DFT results

Compound  System  Theory  Result
Ru(C2H3O2)(H2O)5⁺ (aq)  octahedral, singlet, ligand bound by 1 carboxyl O; ligand, in any protonation state: acetate  B3LYP-D4/C-PCM with no outer waters  bond length r(Ru–O) to the ligand's carboxyl group 2.086 Å; shortest Ru–OH2 bond length 2.143 Å; Ru–H2O bond length (max) 2.167 Å
aqueous [Ru(C2H3O2)(H2O)5]²⁺  octahedral, doublet, ligand bound by 1 carboxyl O; ligand, in any protonation state: acetate  B3LYP-D4/C-PCM with no outer waters  bond length r(Ru–O) to the ligand's carboxyl group 1.982 Å; shortest Ru–OH2 bond length 2.037 Å; Ru–H2O bond length (max) 2.105 Å
aqueous-phase [Ru(C3H6NO2)(H2O)4]2+  octahedral, doublet, ligand bound by 1 amine N and 1 carboxyl O; ligand, in any protonation state: β-alaninate  B3LYP-D4/C-PCM with no outer waters  bond length r(Ru–O) to the ligand's carboxyl group 1.968 Å; ruthenium–amine nitrogen bond length 2.072 Å; shortest Ru–OH2 bond length 2.049 Å; Ru–H2O bond length (max) 2.152 Å
aqueous [Ru(C6H12NO4)(H2O)2]²⁺  octahedral, doublet, ligand bound by 2 alcohol OH, 1 amine N and 1 carboxyl O, protonated at coordinated alcohol O ×2; ligand, in any protonation state: bicinate  B3LYP-D4/C-PCM with no outer waters  bond length r(Ru–O) to the ligand's carboxyl group 1.970 Å; bond length from Ru to the ligand's alcohol OH 2.043 Å; ruthenium–amine nitrogen bond length 2.068 Å; shortest Ru–OH2 bond length 2.116 Å; Ru–H2O bond length (max) 2.146 Å